{"compound": "LaLuO3 (perovskite)", "system": "(110)-oriented film under -2% biaxial strain, Pnma phase, pseudocubic axes with a ≤ b, single domain, constant strain, T = 0 K", "method": "GGA-PBEsol", "remark": "not checked against measurements", "avg. static dielectric constant κ": 29.2, "static dielectric constant perpendicular to the film": 26.1, "ε_a(0)": 27.7, "static dielectric tensor component ε_bb": 27.7, "c-axis static dielectric constant": 32.2}
{"compound": "MoO2Cl2 adsorbed on Si(111), with one OH on each top Si atom", "system": "coverage 0.87 per nm², intact", "method": "rev-vdW-DF2//r2SCAN+rVV10", "remark": "not checked against measurements; the gap nearly closes, so it's sensitive to the cell and method; an idealized termination; at best metastable, as a reacted form is lower in r2SCAN+rVV10", "adsorption energy (negative if bound) [eV]": -0.84}